- CoNi2Ag (R-3m): EAM (force field) cell volume per atom 12.9 Å^3/atom
- Ca1 I6 K2 Mg1 (Pm): mBJ effective mass of electrons 0.65 m₀
- Ag1 Ca5 (P4/mmm): r2SCAN meta-GGA computed bandgap energy 0.00 eV
- Cr1 Ta2 V3 (R3̄m): DFT (PBEsol) lowest zone-center optical phonon frequency (negative if imaginary) 164.0 1/cm
- Ge3Si2C (Imm2): r2SCAN meta-GGA DOS within ~0.4 eV of EF 0.043 states/eV per atom
- Hf3Fe2Ni (P4/mmm), +2% uniaxial strain along [100]: r2SCAN meta-GGA cell volume per atom 15.6 Å^3/atom
- CrGe2 (I4/mmm): LAK cell volume per atom 13.9 Å^3/atom
- Cu1 F6 Pt1 (R3̄), uniaxial strain ∥ [0001]: +1%: r2SCAN meta-GGA computed bandgap energy 0.00 eV